[r2SCAN + spin-orbit coupling] MnNb2O9Ra3 (space group P-3m1, #164): local orbital moment on Mn with [−0.02 −0.05 1] as the spin quantisation axis = 0.002 Bohr magnetons, manganese orbital moment m_orb for S ∥ a = 0.003 Bohr magnetons
[r2SCAN + spin-orbit coupling] lanthanum orthoferrite (LaFeO3) (space group Imma, #74): orbital moment of Fe for c-axis magnetisation = 0.018 Bohr magnetons, μ_orb of Fe (spins ∥ b) = 0.017 Bohr magnetons
[r2SCAN + spin-orbit coupling] Cr3RuZr2 (space group Cmcm, #63): orbital moment of Zr for c-axis magnetisation = -0.008 Bohr magnetons, zirconium orbital moment m_orb for S ∥ a = -0.009 Bohr magnetons
[r2SCAN + spin-orbit coupling] Co3IrGa4 (space group I4/mmm): orbital moment of Ir for c-axis magnetisation = -0.010 Bohr magnetons, iridium orbital moment m_orb for S ∥ a = 0.000 Bohr magnetons
[r2SCAN + spin-orbit coupling] FeLi4MnO6 (space group C2, #5): μ_orb of Mn (spins ∥ b) = -0.012 Bohr magnetons, μ_orb of Fe (spins ∥ b) = 0.006 Bohr magnetons, local orbital moment on Mn with [0.92 0 1] as the spin quantisation axis = -0.013 Bohr magnetons, local orbital moment on Fe with [0.92 0 1] as the spin quantisation axis = 0.006 Bohr magnetons
[r2SCAN + spin-orbit coupling] Ni14TaTi (space group P4/mmm, #123): orbital moment of Ta for c-axis magnetisation = 0.000 Bohr magnetons, tantalum orbital moment m_orb for S ∥ a = -0.002 Bohr magnetons
[r2SCAN + spin-orbit coupling] Co2PdZr2 (space group P4/mbm, #127): orbital moment of Zr for c-axis magnetisation = 0.000 Bohr magnetons, zirconium orbital moment m_orb for S ∥ a = -0.003 Bohr magnetons
[r2SCAN + spin-orbit coupling] silver chromium disulfide (AgCrS2) (space group R-3m, #166): orbital moment of Cr for c-axis magnetisation = -0.011 Bohr magnetons, chromium orbital moment m_orb for S ∥ a = -0.019 Bohr magnetons
[r2SCAN + spin-orbit coupling] Heusler Fe2MnSi: Fe orbital magnetic moment (spin quantization axis along [1 1 −1]) = 0.006 Bohr magnetons, Mn orbital magnetic moment (spin quantization axis along [1 1 −1]) = 0.015 Bohr magnetons, Fe orbital magnetic moment (spin quantization axis along [1 −1 0]) = 0.014 Bohr magnetons, Mn orbital magnetic moment (spin quantization axis along [1 −1 0]) = 0.014 Bohr magnetons
[r2SCAN + spin-orbit coupling] CoNiPd3 (space group P21/m, #11): Co orbital magnetic moment (spin quantization axis along [401]) = 0.095 Bohr magnetons, Ni orbital magnetic moment (spin quantization axis along [401]) = 0.083 Bohr magnetons
[r2SCAN + spin-orbit coupling] GeMnOTe (space group P21/m, #11): μ_orb of Mn (spins ∥ b) = 0.031 Bohr magnetons, local orbital moment on Mn with [−0.61 0 1] as the spin quantisation axis = 0.029 Bohr magnetons
[r2SCAN + spin-orbit coupling] Hf2MnNi9 (space group P4/mmm, #123): orbital moment of Mn for c-axis magnetisation = 0.018 Bohr magnetons, manganese orbital moment m_orb for S ∥ a = 0.017 Bohr magnetons
[r2SCAN + spin-orbit coupling] Mn5ScTa4 (space group P4/mmm, #123): orbital moment of Sc for c-axis magnetisation = 0.015 Bohr magnetons, scandium orbital moment m_orb for S ∥ a = 0.014 Bohr magnetons
[r2SCAN + spin-orbit coupling] AcFe2O8Rh (space group P2/m, #10): local orbital moment on Fe with [1 −0.01 −0.62] as the spin quantisation axis = 0.027 Bohr magnetons, local orbital moment on Rh with [1 −0.01 −0.62] as the spin quantisation axis = -0.014 Bohr magnetons, local orbital moment on Fe with [0.01 1 0] as the spin quantisation axis = 0.024 Bohr magnetons, local orbital moment on Rh with [0.01 1 0] as the spin quantisation axis = 0.050 Bohr magnetons
[r2SCAN + spin-orbit coupling] MnRhTa2 (space group P4/mmm, #123): orbital moment of Mn for c-axis magnetisation = -0.014 Bohr magnetons, tantalum orbital moment m_orb for S ∥ a = -0.001 Bohr magnetons, rhodium orbital moment m_orb for S ∥ a = 0.009 Bohr magnetons
[r2SCAN + spin-orbit coupling] Mn2NbPt3 (space group P4/mmm, #123): orbital moment of Nb for c-axis magnetisation = -0.023 Bohr magnetons, orbital moment of Mn for c-axis magnetisation = 0.023 Bohr magnetons, Nb orbital magnetic moment (spin quantization axis along [110]) = 0.006 Bohr magnetons, Mn orbital magnetic moment (spin quantization axis along [110]) = 0.023 Bohr magnetons
[r2SCAN + spin-orbit coupling] CrMg2S8Sc3 (space group R-3m, #166): orbital moment of Cr for c-axis magnetisation = -0.018 Bohr magnetons, chromium orbital moment m_orb for S ∥ a = -0.018 Bohr magnetons
[r2SCAN + spin-orbit coupling] La2MnC4 (space group Ibam): μ_orb of Mn (spins ∥ b) = 0.019 Bohr magnetons, orbital moment of Mn for c-axis magnetisation = 0.021 Bohr magnetons
[r2SCAN + spin-orbit coupling] Ni2Pt3Rh4 (space group C2/m, #12): local orbital moment on Ni with [1 0 −0.37] as the spin quantisation axis = 0.037 Bohr magnetons, μ_orb of Ni (spins ∥ b) = 0.043 Bohr magnetons
[r2SCAN + spin-orbit coupling] CoNi5Rh2 (space group Pbam): rhodium orbital moment m_orb for S ∥ a = 0.073 Bohr magnetons, μ_orb of Rh (spins ∥ b) = 0.073 Bohr magnetons
[r2SCAN + spin-orbit coupling] potassium manganese trifluoride (KMnF3) (space group Imma, #74): orbital moment of Mn for c-axis magnetisation = 0.002 Bohr magnetons, manganese orbital moment m_orb for S ∥ a = 0.002 Bohr magnetons
[r2SCAN + spin-orbit coupling] CrFe14Mn (space group Cmmm, #65): orbital moment of Cr for c-axis magnetisation = -0.019 Bohr magnetons, orbital moment of Mn for c-axis magnetisation = 0.008 Bohr magnetons, μ_orb of Cr (spins ∥ b) = -0.018 Bohr magnetons, μ_orb of Mn (spins ∥ b) = 0.001 Bohr magnetons
[r2SCAN + spin-orbit coupling] CuFeGe2Ni (space group Pmma, #51): orbital moment of Fe for c-axis magnetisation = 0.049 Bohr magnetons, μ_orb of Fe (spins ∥ b) = 0.037 Bohr magnetons, μ_orb of Ni (spins ∥ b) = 0.011 Bohr magnetons
[r2SCAN + spin-orbit coupling] GaMnZr2 (space group P4/mmm, #123): orbital moment of Zr for c-axis magnetisation = -0.016 Bohr magnetons, orbital moment of Mn for c-axis magnetisation = -0.004 Bohr magnetons, zirconium orbital moment m_orb for S ∥ a = -0.010 Bohr magnetons, manganese orbital moment m_orb for S ∥ a = 0.003 Bohr magnetons
[r2SCAN + spin-orbit coupling] Al3FeIn2Y3 (space group P-62m, #189): Y orbital magnetic moment (spin quantization axis along [120]) = -0.005 Bohr magnetons, Fe orbital magnetic moment (spin quantization axis along [120]) = 0.053 Bohr magnetons
[r2SCAN + spin-orbit coupling] CoIr2Mo (space group Amm2, #38): μ_orb of Co (spins ∥ b) = 0.041 Bohr magnetons
[r2SCAN + spin-orbit coupling] FeO6RbTe (space group P312, #149): orbital moment of Fe for c-axis magnetisation = 0.004 Bohr magnetons, Fe orbital magnetic moment (spin quantization axis along [1 −1 0]) = 0.005 Bohr magnetons
[r2SCAN + spin-orbit coupling] FrCrV2O7 (space group P2/c): orbital moment of Cr for c-axis magnetisation = -0.025 Bohr magnetons, orbital moment of V for c-axis magnetisation = -0.001 Bohr magnetons, local orbital moment on Cr with [1 0 0.23] as the spin quantisation axis = -0.025 Bohr magnetons, local orbital moment on V with [1 0 0.23] as the spin quantisation axis = -0.002 Bohr magnetons
[r2SCAN + spin-orbit coupling] MnNbV (space group Imma, #74): local orbital moment on V with [1 0 −0.06] as the spin quantisation axis = -0.023 Bohr magnetons, local orbital moment on V with [0.12 0 1] as the spin quantisation axis = -0.017 Bohr magnetons
[r2SCAN + spin-orbit coupling] AlCoFe7Nb3 (space group P3m1, #156): orbital moment of Al for c-axis magnetisation = -0.003 Bohr magnetons, aluminum orbital moment m_orb for S ∥ a = -0.004 Bohr magnetons
[r2SCAN + spin-orbit coupling] iron trifluoride (FeF3) (space group P6/mmm, #191): Fe orbital magnetic moment (spin quantization axis along [120]) = 0.012 Bohr magnetons, iron orbital moment m_orb for S ∥ a = 0.011 Bohr magnetons
[r2SCAN + spin-orbit coupling] Cr4Mo5 (space group I4/mmm, #139): orbital moment of Cr for c-axis magnetisation = -0.012 Bohr magnetons, chromium orbital moment m_orb for S ∥ a = -0.012 Bohr magnetons